{"compound": "w-AlN", "system": "S–O defect pair (SN–ON), minimum-energy configuration at every charge state", "method": "DD-r2SCAN", "remark": "not checked against measurements", "V_rel (q = 0) [Å3]": 16.8, "formation energy sensitivity to equibiaxial tensile strain in the (001) plane for the defect with charge 0, ∂E_form/∂ε [meV/%]": -314, "strain derivative of the defect formation energy for uniaxial stress along [100] (tensile strain positive), charge state 0, minimum over defect orientations [meV/%]": -169, "highest slope of formation energy vs. tensile strain among defect orientations, uniaxial stress along [100], charge 0 [meV/%]": -64}
{"compound": "α-cristobalite SiO2(101) slab with 4.9 single Si–OH groups per square nanometer of surface", "system": "reaction Zn-O-H* + Ti(OMe)4 → Zn-O-Ti(OMe)3* + MeOH (next cycle's ligand exchange; following O-H* + ZnMe2 → O-ZnMe* + CH4 and then O-ZnMe* + H2O → O-Zn(OH)* + CH4; the grafted Zn is bonded to one O and one OH of the surface), calculated in a cell of 1.63 square nanometers", "method": "r2SCAN+rVV10", "remark": "not checked against measurements", "reactant adsorption energy (negative if bound) [eV]": -1.84, "energy of reaction ΔE_r (reactants and products both separated) [eV]": -0.60, "ΔE_rxn from separated reactants to products still adsorbed on the surface [eV]": -1.49, "E_des of the gas-phase product [eV]": 0.89}
{"compound": "bare, distorted (100) surface of cubic TaN", "system": "surface Ta atom (bonded to 5 N and H, and to C of the adsorbate; 0.7 Å below the adsorbate-free surface's top heavy atom) beside intact adsorbed Pt(MeCp)Me3, surface coverage 0.65 nm⁻²", "method": "PBEsol ΔSCF on r2SCAN+rVV10 geometries", "remark": "its lab check passed, but had no case like this; the thin slab distorts; the surface is metastable, as it has a lower form; partly dissociated, with a bond stretched by over 18%; the slab is probably too thin, so it may be 0.4 eV off; its calibration, in a metal, may not carry over", "Ta 4f7/2 core-level binding energy relative to E_F (calibrated against one experimental peak) [eV]": 23.87}
{"compound": "amorphous oxide of Ga and Zn in the atomic ratio 1:1", "system": "Zn atom (bonded to 4 O at 1.85 to 2.41 Å), pristine, quenched model 8", "method": "r2SCAN meta-GGA", "remark": "such values missed their lab check; a learned potential made the glass", "⁶⁷Zn NQCC (C_Q) [MHz]": 41.2, "EFG tensor asymmetry": 0.72}
{"compound": "free-standing (010) slab of polar orthorhombic (Pca21) Hf0.5Zr0.5O2 with 6 cation layers", "system": "polar axis c, Hf and Zr in alternate planes, 2×1 cell, bare, doped with 1 La for Hf and 1 interstitial H per 53 Å² cell, dopants in the second cation layer", "method": "r2SCAN+rVV10", "remark": "not checked against measurements", "solution energy E_sol referenced to h-La2O3, H2O and m-HfO2 [eV per La]": -0.995, "change in vacuum-level offset upon doping (face nearer the dopants minus far face) [eV]": -0.04}
{"compound": "zinc-blende InP", "space_group": "F-43m, No. 216", "system": "Pt diffusing interstitially, path: the lowest for long-range travel, charge 0", "method": "DFT (PBEsol)", "remark": "the same calculation in r2SCAN missed its lab check", "lowest eigenvalue of the saddle-point elastic dipole tensor relative to the orientation-averaged ground state (positive for lattice expansion) [eV]": -3.5, "intermediate principal value of the saddle-point elastic dipole tensor relative to the orientation-averaged ground state (positive = expansive) [eV]": -3.5, "largest eigenvalue of ΔP_ij = P_ij(saddle) − ⟨P_ij(ground state)⟩ averaged over orientations (positive for lattice expansion) [eV]": 4.0}
{"compound": "interstitial H in amorphous Ga-Zn oxide (Ga:Zn = 5:1)", "system": "174-atom sample no. 6", "method": "HSE06 (relaxed in HSE06) + transition-state theory with r2SCAN prefactors", "remark": "a learned potential made the glass; the activation energy is too high, to judge by measurements", "log₁₀(D₀ / cm² s⁻¹) for charge state +1, 100–400 °C": -0.7}
{"compound": "TiSi2(001) (Strukturbericht C54, clean surface)", "system": "N atom (in C9H17N2Zr; bonded to 2 C and Zr) of reacted ZrCp(NMe2)3 (split into C9H17N2Zr (on Si and Ti) and C2H6N (on Ti)), surface coverage 0.64 nm⁻²", "method": "PBEsol ΔSCF on r2SCAN+rVV10 geometries", "remark": "its lab check passed, but had no case like this; the thin slab distorts; the surface is metastable, as it has a lower form; other products may be lower", "N 1s core-level binding energy relative to E_F (calibrated against one experimental peak) [eV]": 398.03}
{"compound": "V_Si near the Al2O3/4H-SiC(0001) interface", "system": "Si face ((0001)) of 4H-SiC in contact with Al2O3, interface 1, 0.8 Å in on the 4H-SiC side, 3 C + 1 O neighbours bonded", "method": "HISS", "remark": "one site in one model; the defect moves or rebonds away from this site; includes a wider rearrangement of the stack; a broken-symmetry spin state; the same calculation in HSE06 missed its lab check", "defect effective U parameter centered on charge state 0 [eV]": -1.24, "defect effective U parameter centered on charge state -1 [eV]": 0.97}
{"compound": "gaseous GaH2Ph", "system": "name: dihydrido(phenyl)gallium", "method": "binary-encounter-Bethe (BEB) theory on Hartree-Fock orbitals with an ωB97M-V threshold", "remark": "this method missed its lab check", "peak electron-impact total ionization cross section (TICS) [Å²]": 16.1}
{"compound": "vapor-phase reaction CpRu(CO)2Et + GeH4 ⟶ CpRu(CO)2H + GeH3CH2CH3", "method": "ωB97X-D3(BJ)", "activation entropy at 298 K and 1 bar relative to the separated reactants on the singlet surface [J/(mol K)]": -147.3, "ZPE contribution to ΔH‡ relative to the separated reactants on the singlet surface [kJ mol⁻¹]": 2.5}
{"compound": "Si diffusion along the Σ7 (21-30)[0001] symmetric tilt grain boundary in hcp Ru", "method": "DFT (PBEsol)", "remark": "the same calculation in r2SCAN missed its lab check", "E_seg relative to the most stable bulk Ru site (negative = bound) [eV]": -1.42}